Calculated properties

At the EAM (force field) level, Mo6 Ti1 (space group Fmmm, No. 69) shows an incompressibility of 230 GPa.

According to GGA-PBEsol, RhIn4 (space group P4/mmm) has an incompressibility of 70 GPa.

According to PET-OMat-S (machine-learned potential), Cu6 Pd2 Sn3 (space group C2/m, No. 12) has an incompressibility of 109 GPa.

According to GGA-PBEsol, Au1 Co1 S2 (space group P63/mmc, No. 194) has an incompressibility of 126 GPa.

According to PET-MAD-S 1.6 (machine-learned potential), Ga1 Hf4 Si1 (space group I422, No. 97) has an incompressibility of 113 GPa.

According to r²SCAN, Ag1 Cu1 P6 Si4 (space group Cm, No. 8) has an incompressibility of 99 GPa.

According to EAM (force field), Ag1 Al3 Ta2 (space group P63/mmc, No. 194) (remark: doubtful: it relaxed to a cell whose proportions differ from the given one's by over 8%) has an incompressibility of 125 GPa.

According to r²SCAN, As1 B5 Bi2 P2 (space group P1, No. 1) has an incompressibility of 124 GPa.

At the SevenNet-0+D3(BJ) (machine-learned potential) level, TiSnGe2O8 (space group Immm) shows an incompressibility of 198 GPa.

At the GGA-PBEsol level, Pd3Au4 (space group Immm) shows an incompressibility of 188 GPa.

According to MEAM (force field), Fe7 Mn1 (space group I4/mmm, No. 139) has an incompressibility of 165 GPa.

At the PET-OMat-S (machine-learned potential) level, In6 Ni1 Rh5 (space group P2/m, No. 10) shows an incompressibility of 140 GPa.

According to GGA-PBEsol, Nb2 Ru3 Y1 (space group P4/mmm, No. 123) has an incompressibility of 167 GPa.

At the GGA-PBEsol level, ordered Hf2Sn0.5Ge0.5 (space group P4/mcc, No. 124) shows an incompressibility of 132 GPa.

At the r²SCAN level, ordered AlP0.5As0.5 (space group P-6m2, No. 187) shows an incompressibility of 103 GPa.

At the PET-MAD-S 1.6 (machine-learned potential) level, Ge2 La3 Pd1 Pt1 (space group C2/c, No. 15) shows an incompressibility of 59 GPa.

At the MACE-MPA-0+D3(BJ) (machine-learned potential) level, SrO3 (space group Aea2) shows an incompressibility of 68 GPa.

At the PET-MAD-S 1.6 (machine-learned potential) level, Ga1 Pt3 Zn2 Zr3 (space group Amm2, No. 38) shows an incompressibility of 154 GPa.

According to MACE-MPA-0 (machine-learned potential), Al1 Co1 O4 (space group Cmmm, No. 65) has an incompressibility of 149 GPa.

At the HSE level, Cr1 H6 Mg1 Rb2 (space group P-3m1, No. 164) shows an incompressibility of 20 GPa.

At the PET-OMat-S (machine-learned potential) level, Ag1 Ca1 Ga1 Mg1 Se4 (space group I-4, No. 82) shows an incompressibility of 42 GPa.

According to PET-OMat-S (machine-learned potential), Au2 Ni6 Pb3 Sn9 (space group Pm, No. 6) has an incompressibility of 74 GPa.

At the r²SCAN level, Ti4Si5Ge3 (space group Cm) shows an incompressibility of 128 GPa.

At the PET-OMAD-S (machine-learned potential) level, Al1 Ba2 Ga1 Mg2 (space group Imma, No. 74) shows an incompressibility of 24 GPa.